At the r2SCAN+rVV10 level, the reaction O-H* + V(NMe2)4 → O-V(NMe2)3* + HNMe2 (first ligand exchange) on hydroxylated α-Al2O3(0001) surface (15.3 bridging OH nm⁻²) (surface cell area 1.37 nm²) (remark: not checked against measurements) shows an adsorption energy before reaction (negative if bound) of -0.81 eV, a reaction energy (from the separated reactants to the separated products) of -0.78 eV, a reaction energy (from the separated reactants to the separated products, at the best site found) of -0.90 eV, a reaction energy (from the separated reactants to the adsorbed products, before desorption) of -1.34 eV and a desorption energy of the gaseous product of 0.55 eV.
At the r2SCAN level, the point defect Pt_Al in B3 AlP (remark: this charge state isn't settled) shows a distance from the Pt atom to its nearest neighbour, P (charge +1) of 2.32 Å, a displacement of the Pt atom from the lattice site (charge +1) of 0.18 Å, a distance from the Pt atom to its nearest neighbour, P (charge 0) of 2.35 Å, a displacement of the Pt atom from the lattice site (charge 0) of 0.14 Å, a distance from the Pt atom to its nearest neighbour, P (charge -1) of 2.34 Å and a displacement of the Pt atom from the lattice site (charge -1) of 0.17 Å.
According to HSE06 on r2SCAN geometries, an O atom (bonded to 2 In and 1 Zn; 3.35 Å from the defect) at an O vacancy holding one H (charge -1; as H on metal; the missing O was bonded to 1 In, 1 Ga and 2 Zn; nearest metals Ga at 1.5 Å, Zn at 1.9 Å, In at 2.0 Å, Zn at 2.7 Å and Zn at 2.8 Å) in amorphous oxide with a metal composition of In:Ga:Zn = 5:1:6 (remark: such values missed their lab check; a learned potential made the glass; it may ionize in a larger cell; metals trap two of the electrons, and in HSE06 such forms are almost never as stable as charge +1) has a quadrupole coupling C_Q of ¹⁷O of 4.83 MHz.
According to r2SCAN, a Ga atom (with a share of the trapped electrons; neighbours O at 1.86, 1.90 and 1.92 Å; nearest metal Ga at 2.55 Å; 1.46 Å from the defect) at an O vacancy (charge 0; the missing O was bonded to 2 Ga and 1 Zn; nearest metals Ga at 1.5 Å, Ga at 1.5 Å, Zn at 2.1 Å, Zn at 3.0 Å and Zn at 3.4 Å) in Ga-Zn-O in the amorphous phase (Ga:Zn at. ratio 1:5) (remark: not checked against measurements; a learned potential made the glass; with the core hole its sign may differ) has an initial-state Ga 1s binding-energy shift (relative to its element's mean in the defect-free film) of 0.30 eV and an initial-state Ga 1s binding-energy shift (relative to the same atom without the defect) of 0.29 eV.
According to rev-vdW-DF2, HCOOH* → CHOH* + O* on Ru(0001) at a precoverage of 1.3 COD per nm² (1.59 nm² cell, cod: 1,5-cyclooctadiene) (remark: this method missed its lab check on clean surfaces' barriers; an adsorbed state may be short-lived) has a reverse activation barrier from the separately adsorbed products of 1.12 eV.
According to r2SCAN ΔSCF, an N atom (bonded to 1 Al at 1.90 Å and 4 Ti at 1.97 to 2.37 Å; bonded to the added Al; in the electrode's outer plane) at Al on Ti's site (1.0 Å outside the electrode's outer plane) in a stack of TiN(001)/m-ZrO2(010)/TiN(001) (+5.5 O/nm²) (remark: atoms' shifts narrowly missed their lab check; one small model of the interface; atoms move off their sites) has a core-level N 1s binding-energy shift (relative to the same atom without the defect) of -0.14 eV.
According to harmonic transition-state theory on r2SCAN+rVV10//rev-vdW-DF2, H2O2* → OOH* + H* on Rh(111) precovered with 1.3 hfac nm⁻² (1.57 nm² cell, hfac: hexafluoroacetylacetonate) (remark: the same calculation in rev-vdW-DF2 missed its lab check on clean surfaces' barriers; any barrier to entering the layer is left out; only an estimate, as no saddle converged; the slab's lower magnetic state isn't used; may be too fast, as any rise to the separated fragments isn't counted; a reactant or product has no intact minimum) has a log10 of the reaction probability per collision from the gas (300 °C, if the layer doesn't block it) of -0.5.
According to rev-vdW-DF2 with HSE06 band edges, the point defect Ca_Ba in rhombohedral TiBaO3 (μ_i = μ_i(pure element) for every species) (remark: not checked against measurements) has a formation energy with Fermi level in mid gap of 0.41 eV and a most stable charge with Fermi level in mid gap of 0.00 e.